Calculated properties

Calculations on a single ruthenium adatom on Co(0001) whose surface layer is a quarter Ni with transition-state theory on RPBE (remark: not checked against measurements; the added element's arrangement is assumed) yield a rate per path of hopping in the easiest direction (25 °C) of 1.6e+08 s⁻¹, a rate per path of hopping in the easiest direction (100 °C) of 1e+09 s⁻¹, a rate per path of hopping in the easiest direction (250 °C) of 8.8e+09 s⁻¹ and a rate per path of hopping in the easiest direction (400 °C) of 2.9e+10 s⁻¹.
With transition-state theory on r²SCAN+rVV10, we obtain for a single molybdenum adatom on Cu(111) whose surface layer is a quarter Bi (remark: not checked against measurements; the adatom is metastable, as it's lower once it enters or rearranges the surface; functionals disagree on its spin; the added element's arrangement is assumed) a rate per path of hopping in the easiest direction (25 °C) of 85000 s⁻¹, a rate per path of hopping in the easiest direction (100 °C) of 2.6e+06 s⁻¹, a rate per path of hopping in the easiest direction (250 °C) of 1.3e+08 s⁻¹ and a rate per path of hopping in the easiest direction (400 °C) of 1.1e+09 s⁻¹.
With transition-state theory on RPBE with r²SCAN+rVV10's prefactor, we obtain for a single N atom adsorbed on Ru(0001) (remark: the same calculation in r2SCAN+rVV10 missed its lab check on barriers) a rate per path of hopping in the easiest direction (25 °C) of 0.061 s⁻¹, a rate per path of hopping in the easiest direction (100 °C) of 45 s⁻¹, a rate per path of hopping in the easiest direction (250 °C) of 84000 s⁻¹ and a rate per path of hopping in the easiest direction (400 °C) of 5.5e+06 s⁻¹.
Calculations on a single Cu adatom on one layer of pseudomorphic Mo on W(110) with transition-state theory on r²SCAN+rVV10 (remark: not checked against measurements; the added element's arrangement is assumed) yield a rate per path of hopping in the easiest direction (25 °C) of 4.4e+07 s⁻¹, a rate per path of hopping in the easiest direction (100 °C) of 3.3e+08 s⁻¹, a rate per path of hopping in the easiest direction (250 °C) of 3.2e+09 s⁻¹ and a rate per path of hopping in the easiest direction (400 °C) of 1.1e+10 s⁻¹.